First-principles data

crystal, case, theory, remark, "O 1s binding energy shift in the initial-state approximation, relative to the O mean in the pristine film [eV]", defect-induced initial-state shift in the O 1s binding energy of the same atom [eV]
amorphous Ga-Zn-O with Ga:Zn = 2:1, "O atom (bonded to 3 Ga and 1 Zn; to 2 Ga and 1 Zn without the defect; 2.67 Å from the defect) at an O vacancy with one H 2.2 Å away (charge -1; as H on metal; the missing O was bonded to 2 Ga and 1 Zn; the metals nearest to the vacant site are Ga at 1.2 Å, Zn at 1.9 Å, Ga at 2.4 Å, Ga at 2.7 Å and Zn at 3.1 Å)", r2SCAN, "not checked against measurements; a learned potential made the glass; metals trap two of the electrons; without the cell's charged background, about 0.2 eV higher per unit of positive charge; with the core hole its sign may differ", 0.79, 0.82